Simulation summary

## surface reaction HCOOH(ads) → COOH(ads) + H(ads) on Cp-covered Rh(111) (1.3 Cp nm⁻²), cell cross-section 1.57 nm^2
harmonic transition-state theory on rev-vdW-DF2 results
remark: this method missed its lab check on clean surfaces' barriers; any barrier to entering the layer is left out
log10 of the reaction probability per collision from the gas (300 °C, if the layer doesn't block it): -0.6

## gas-phase dissociation LaCl3(NMe3) → LaCl3 + NMe3
r2SCAN-D4//ωB97X-D3(BJ) results
remark: not checked against measurements
bond dissociation energy at 0 K: 1.44 eV

## low-density non-crystalline InGaZnO4 (mass density 5.53 g/cm³), O atom (bonded to 3 In; to 4 In without the defect; 2.52 Å from the defect) at an O vacancy holding two H (charge 0; as two H on metals; the missing O was bonded to 3 In and 1 Ga; nearest metals Ga at 1.9 Å, In at 2.3 Å, In at 2.4 Å, In at 2.8 Å and Zn at 3.3 Å)
HSE06 on r2SCAN geometries results
remark: such values missed their lab check; a learned potential made the glass; includes a lasting rearrangement of the glass
quadrupole coupling C_Q of ¹⁷O: -4.37 MHz

## a-InGaZnO (In:Ga:Zn = 2:3:1), Ga atom (bonded to 4 O; 3.79 Å from the defect) at interstitial H (charge -1; as a hydroxyl; nearest metals Ga at 2.5 Å, In at 2.7 Å, In at 2.8 Å, In at 3.0 Å and Ga at 3.0 Å)
HSE06 on r2SCAN geometries results
remark: such values missed their lab check; a learned potential made the glass; it may ionize in a larger cell; metals trap two of the electrons, and in HSE06 such forms are almost never as stable as charge +1
quadrupole coupling C_Q of ⁷¹Ga: 27.2 MHz

## monoclinic HfO2(010) between TiN(001) electrodes with 7.5 more O per nm², N atom (bonded to 6 Ti at 2.08 to 2.25 Å; 2.8 Å from the defect's centre; 4.4 Å into the electrode from the electrode's other outer plane) at an N vacancy (4.4 Å into the electrode from the electrode's outer plane) in a stack
r2SCAN results
remark: one small model of the interface
Bader charge of N (ground state): -1.83 e

## 3C-SiC (space group F-43m), interstitial Pt, charge +2
PBEsol (partly with r2SCAN force constants) + T-matrix results
remark: not checked against measurements; the defect's scattering is probably a little low; a charged defect's resonance can depend on the cell's size; from a small supercell, whose images affect the defect strongly
lowest resonant phonon-scattering frequency (sharp or broad, from the scattering phase shifts): 2.6 THz

## cubic silver (space group Fm-3m, no. 225), boron interstitial at a coherent twin boundary (CTB) lying on (111)
PBEsol on rescaled r2SCAN geometries (VASP) results
remark: not checked against measurements
segregation energy (on the lowest site in the fault, negative if bound): -0.072 eV

## otherwise H-covered Ge(110), band of the Si-H stretch of SiH3 bonded to Si (2 modes per cell) at the reacting site after the step Si2H6(g) → Si2H5* + H* (at two bonded surface atoms (bare Ge and bare Ge)), 1.4 nm² cell
r2SCAN+rVV10 results
remark: not checked against measurements; the product may have lower forms
infrared intensity (per cell, field normal to the surface): 65 km/mol